Simulation summary

At the HSE06 level, an O vacancy with added H near the interface of Hf0.5Zr0.5O2/SiO2 on Si(001) (0.1 Å into the amorphous Hf0.5Zr0.5O2 from interface 2, the first interface of SiO2 with Hf0.5Zr0.5O2) (remark: one site in one model; the defect moves or rebonds away from this site; includes a wider rearrangement of the stack; a lower structure may be missing; the passivant doesn't stay bonded at the defect; its depth differs with its charge; not checked against measurements) shows an E_B for H relative to H_i 4.8 Å into a-Hf0.5Zr0.5O2 (E_F at Si VBM, E_B > 0 bound) of 0.40 eV and a H binding energy, E_F at the center of the Si band gap, reference interstitial H 4.8 Å into amorphous Hf0.5Zr0.5O2, positive when bound of -0.16 eV.